Simulation summary

With r2SCAN+rVV10, we obtain for a single Mo adatom on Cu(100) with Ga in a quarter of its top layer (remark: the adatom is metastable, as it's lower once it enters or rearranges the surface; the added element's arrangement is assumed) an energy change on exchange with a surface atom of -0.784 eV. Calculations on a single molybdenum atom on the (211) face of tungsten with DFT (PBEsol) yield an energy change on exchange with a surface atom of 0.374 eV.